Simulation summary

[DFT (LDA)] BeMn3Se4 (beryllium manganese selenide) (R3m) (remark: not the ground state): net magnetic moment μ = 1.83 μB/atom
[DFT-HSE06] KVCl3 (P63/mmc) (remark: not the ground state): net magnetic moment μ = 0.60 μB/atom
[r²SCAN+rVV10] VS (vanadium sulfide) (Cm), cell parameters taken from NbS: net magnetic moment μ = 0.96 μB/atom
[MS-PBEl] MnCdTe2 (manganese cadmium telluride) (P-4m2): net magnetic moment μ = 1.25 μB/atom
[rev-vdW-DF2] Ti2CoH2 (I4/mmm): net magnetic moment μ = 0.16 μB/atom
[TASK] TiV2MoO6 (titanium vanadium molybdenum oxide) (R3) (remark: doubtful): net magnetic moment μ = 0.20 μB/atom
[DFT (LDA)] VGe2 (P6222), on the lattice of TiGe2 (remark: doubtful): net magnetic moment μ = 0.00 μB/atom
[HSEsol] Cr3Sr2As2O2 (I-4m2), (001)-plane biaxial strain: -1%: net magnetic moment μ = 0.35 μB/atom
[PBEsol+SOC] gamma′-AlCo3: net magnetic moment μ = 0.96 μB/atom
[DFT-r2SCAN] Heusler AlCo2Ta, -2.25% strain applied along the [110] axis: net magnetic moment μ = 0.50 μB/atom [measured: unstrained AlCo2Ta (L2_1, Fm-3m): saturation moment per atom = 0.375 μB]
[r²SCAN+rVV10] intermetallic CoPt8 (I4/mmm): net magnetic moment μ = 0.45 μB/atom
[DFT (LDA)] MnTe (manganese telluride) (I-4m2): net magnetic moment μ = 0.00 μB/atom